Calculated properties

Crystal & Space group & Case & Theory & Remark & Result \\
\hline
Sn6SiO8 & F-43m & - & GGA-PBEsol & - & lowest optical phonon frequency at Γ (imaginary shown as negative) -55.16 cm-1 \\
calcium gallium oxide (Ca$_{3}$GaO) & Pm-3m & - & DFT-LDA & doubtful & lowest optical phonon frequency at Γ (imaginary shown as negative) 110.8 cm-1 \\
scandium cobalt boride (ScCo$_{3}$B$_{2}$) & P6/mmm & uniaxial strain ∥ [11-20]: +3% & HSE & - & lowest optical phonon frequency at Γ (imaginary shown as negative) 138.8 cm-1 \\
Sr2LaTaO6 & C2/m & - & SevenNet-0 (machine-learned potential) & - & lowest optical phonon frequency at Γ (imaginary shown as negative) 52.88 cm-1 \\
ordered RbMg$_{0.5}$Hg$_{0.5}$F$_{3}$ & Fm-3m & - & GGA-PBEsol & - & lowest optical phonon frequency at Γ (imaginary shown as negative) 33.39 cm-1; average high-frequency dielectric constant 2.471; n$_{avg}$ (long-wavelength limit, mean over directions) 1.572; birefringence n$_{∥}$ − n$_{⊥}$ relative to the optic axis 0.000 \\
ordered In$_{0.75}$Al$_{0.25}$As$_{0.5}$Sb$_{0.5}$ & P3m1 & under 2 GPa & MACE-MPA-0+D3(BJ) (machine-learned potential) & - & lowest optical phonon frequency at Γ (imaginary shown as negative) 21.25 cm-1 \\
TaMo3Se7Te & P3m1 & at 4.5 GPa & rVV10 & - & lowest optical phonon frequency at Γ (imaginary shown as negative) 21.60 cm-1 \\
yttrium hafnium zirconium nitride (YHfZr$_{2}$N) & P4/mmm & - & GGA-PBEsol & - & lowest optical phonon frequency at Γ (imaginary shown as negative) 114.7 cm-1 \\